[HSE06 on r²SCAN+rVV10 geometries] polar orthorhombic (Pca21) ZrO2 with Sr on 3.12% of the cation sites and compensating vacancies on 1.56% of the O sites, clamped to the polar phase's (111) plane at 0% biaxial strain, in its own lowest orientation, one quasi-random Zr31SrO63 cell (remark: not checked against measurements): relative energy with respect to the ferroelectric Pca2_1 film = 0.0 meV per formula unit
[DFT (PBEsol)] Hf0.5Zr0.5O2 (polar orthorhombic Pca2₁) doped with Y on 6.25% of the cation sublattice and charge-balanced by vacancies on 1.56% of O sites, clamped to the polar phase's (001) plane at +3% biaxial strain, in its own lowest orientation, one quasi-random Hf15Zr15Y2O63 cell (remark: not checked against measurements): relative energy with respect to the ferroelectric Pca2_1 film = -23.2 meV per formula unit
[r²SCAN+rVV10] non-polar orthorhombic (Pbcn) HfO2 with Mg on 3.12% of the cation sites and compensating vacancies on 1.56% of the O sites, clamped to the polar phase's (001) plane at -2% biaxial strain, in its own lowest orientation, one quasi-random Hf31MgO63 cell (remark: not checked against measurements): relative energy with respect to the ferroelectric Pca2_1 film = 45.4 meV per formula unit
[r²SCAN+rVV10] ZrO2 in the polar orthorhombic Pca2_1 phase, clamped to the polar phase's (111) plane at -1% biaxial strain, in its own lowest orientation (remark: not checked against measurements): relative energy with respect to the ferroelectric Pca2_1 film = 0.0 meV per formula unit
[DFT (LDA)] polar orthorhombic (Pca21) Hf0.5Zr0.5O2 with Ca on 3.12% of the cation sites and compensating vacancies on 1.56% of the O sites, clamped to the polar phase's (001) plane at +1% biaxial strain, in its own lowest orientation, one quasi-random Zr16Hf15CaO63 cell (remark: not checked against measurements): relative energy with respect to the ferroelectric Pca2_1 film = -5.3 meV per formula unit
[r²SCAN+rVV10] polar orthorhombic (Pca21) Hf0.5Zr0.5O2 with La on 6.25% of the cation sites and compensating vacancies on 1.56% of the O sites, clamped to the polar phase's (001) plane at -1% biaxial strain, in its own lowest orientation, one quasi-random Hf15Zr15La2O63 cell (remark: not checked against measurements): relative energy with respect to the ferroelectric Pca2_1 film = 0.0 meV per formula unit
[HSE06 on r²SCAN+rVV10 geometries] ZrO2 with the monoclinic P21/c structure, Mg acceptors on 3.12% of the cation sublattice, O-site vacancies (1.56%) providing charge compensation, clamped to the polar phase's (001) plane at 0% biaxial strain, in its own lowest orientation, one quasi-random Zr31MgO63 cell (remark: not checked against measurements): relative energy with respect to the ferroelectric Pca2_1 film = -51.5 meV per formula unit
[r²SCAN+rVV10] tetragonal (P42/nmc) phase of HfO2 doped with Ca on 3.12% of cation sites, with 1.56% of the O sites vacant for charge compensation, clamped to the polar phase's (111) plane at +1% biaxial strain, in its own lowest orientation, one quasi-random Hf31CaO63 cell (remark: this method missed its lab check; the tetragonal cell is distorted, and is tetragonal only on average): relative energy with respect to the ferroelectric Pca2_1 film = 45.4 meV per formula unit
[DFT (r2SCAN)] tetragonal (P42/nmc) HfO2 doped with 6.25 at.% Si (cation basis), clamped to the polar phase's (001) plane at -1% biaxial strain, in its own lowest orientation, one quasi-random Hf30Si2O64 cell (remark: the same calculation in r2SCAN+rVV10 missed its lab check; the tetragonal cell is distorted, and is tetragonal only on average): relative energy with respect to the ferroelectric Pca2_1 film = -12.6 meV per formula unit
[DFT (LDA)] HfO2 (polar orthorhombic Pca2₁) doped with Sr on 3.12% of the cation sublattice and charge-balanced by vacancies on 1.56% of O sites, clamped to the polar phase's (111) plane at +3% biaxial strain, in its own lowest orientation, one quasi-random Hf31SrO63 cell (remark: not checked against measurements): relative energy with respect to the ferroelectric Pca2_1 film = 0.0 meV per formula unit
[DFT (LDA)] ZrO2 with the monoclinic P21/c structure, Ba acceptors on 3.12% of the cation sublattice, O-site vacancies (1.56%) providing charge compensation, clamped to the polar phase's (001) plane at -2% biaxial strain, in its own lowest orientation, one quasi-random Zr31BaO63 cell (remark: not checked against measurements): relative energy with respect to the ferroelectric Pca2_1 film = -13.5 meV per formula unit
[HSE06 on r²SCAN+rVV10 geometries] Hf0.5Zr0.5O2 (polar orthorhombic Pca2₁) doped with Mg on 3.12% of the cation sublattice and charge-balanced by vacancies on 1.56% of O sites, clamped to the polar phase's (111) plane at +2% biaxial strain, in its own lowest orientation, one quasi-random Zr16Hf15MgO63 cell (remark: not checked against measurements): relative energy with respect to the ferroelectric Pca2_1 film = 0.0 meV per formula unit
[DFT (LDA)] polar orthorhombic (Pca21) HfO2 with Ti on 6.25% of the cation sites, clamped to the polar phase's (111) plane at -1% biaxial strain, in its own lowest orientation, one quasi-random Hf30Ti2O64 cell (remark: not checked against measurements): relative energy with respect to the ferroelectric Pca2_1 film = 0.0 meV per formula unit
[r²SCAN+rVV10] tetragonal (P42/nmc) ZrO2 with Sc on 6.25% of the cation sites and compensating vacancies on 1.56% of the O sites, clamped to the polar phase's (111) plane at +3% biaxial strain, in its own lowest orientation, one quasi-random Zr30Sc2O63 cell (remark: this method missed its lab check; the polar phase is strongly distorted; the tetragonal cell is distorted, and is tetragonal only on average): relative energy with respect to the ferroelectric Pca2_1 film = -9.7 meV per formula unit
[DFT (LDA)] HfO2 in the polar orthorhombic Pca2_1 phase, clamped to the polar phase's (001) plane at +3% biaxial strain, in its own lowest orientation (remark: not checked against measurements): relative energy with respect to the ferroelectric Pca2_1 film = -20.5 meV per formula unit
[r²SCAN+rVV10] ZrO2 with the monoclinic P21/c structure, Y acceptors on 6.25% of the cation sublattice, O-site vacancies (1.56%) providing charge compensation, clamped to the polar phase's (001) plane at +1% biaxial strain, in its own lowest orientation, one quasi-random Zr30Y2O63 cell (remark: not checked against measurements): relative energy with respect to the ferroelectric Pca2_1 film = -23.7 meV per formula unit
[DFT (PBEsol)] Hf0.5Zr0.5O2 with the monoclinic P21/c structure, Al acceptors on 6.25% of the cation sublattice, O-site vacancies (1.56%) providing charge compensation, clamped to the polar phase's (001) plane at +2% biaxial strain, in its own lowest orientation, one quasi-random Hf15Zr15Al2O63 cell (remark: not checked against measurements): relative energy with respect to the ferroelectric Pca2_1 film = -79.2 meV per formula unit
[HSE06 on r²SCAN+rVV10 geometries] antipolar orthorhombic (Pbca) Hf0.5Zr0.5O2 with Ga on 6.25% of the cation sites and compensating vacancies on 1.56% of the O sites, clamped to the polar phase's (111) plane at +2% biaxial strain, in its own lowest orientation, one quasi-random Hf15Zr15Ga2O63 cell (remark: not checked against measurements): relative energy with respect to the ferroelectric Pca2_1 film = 11.8 meV per formula unit
[r²SCAN+rVV10] antipolar Pbca phase of ZrO2 with Gd substituted on 6.25% of the cation sites and 1.56% of the O sites vacant for charge compensation, clamped to the polar phase's (111) plane at -1% biaxial strain, in its own lowest orientation, one quasi-random Zr30Gd2O63 cell (remark: not checked against measurements): relative energy with respect to the ferroelectric Pca2_1 film = -7.7 meV per formula unit
[HSE06 on r²SCAN+rVV10 geometries] monoclinic Hf0.5Zr0.5O2 (P21/c) alloyed with Ti at 6.25% of the metal sites, clamped to the polar phase's (111) plane at -1% biaxial strain, in its own lowest orientation, one quasi-random Hf15Zr15Ti2O64 cell (remark: not checked against measurements; the monoclinic phase is strongly distorted): relative energy with respect to the ferroelectric Pca2_1 film = -20.4 meV per formula unit
[DFT (LDA)] Ce-substituted Pca2₁ ZrO2, 6.25% of cation sites, clamped to the polar phase's (001) plane at -2% biaxial strain, in its own lowest orientation, one quasi-random Zr30Ce2O64 cell (remark: not checked against measurements): relative energy with respect to the ferroelectric Pca2_1 film = -24.6 meV per formula unit
[DFT (r2SCAN)] tetragonal (P42/nmc) ZrO2 doped with 6.25 at.% Ge (cation basis), clamped to the polar phase's (001) plane at -1% biaxial strain, in its own lowest orientation, one quasi-random Zr30Ge2O64 cell (remark: the same calculation in r2SCAN+rVV10 missed its lab check): relative energy with respect to the ferroelectric Pca2_1 film = -12.4 meV per formula unit
[HSE06 on r²SCAN+rVV10 geometries] tetragonal (P42/nmc) phase of HfO2 doped with Al on 6.25% of cation sites, with 1.56% of the O sites vacant for charge compensation, clamped to the polar phase's (111) plane at +1% biaxial strain, in its own lowest orientation, one quasi-random Hf30Al2O63 cell (remark: the same calculation in r2SCAN+rVV10 missed its lab check; the tetragonal cell is distorted, and is tetragonal only on average): relative energy with respect to the ferroelectric Pca2_1 film = 21.5 meV per formula unit
[HSE06 on r²SCAN+rVV10 geometries] tetragonal (P42/nmc) Hf0.5Zr0.5O2, clamped to the polar phase's (111) plane at -3% biaxial strain, in its own lowest orientation, one quasi-random Hf16Zr16O64 cell (remark: the same calculation in r2SCAN+rVV10 missed its lab check; the tetragonal cell is distorted, and is tetragonal only on average): relative energy with respect to the ferroelectric Pca2_1 film = -49.5 meV per formula unit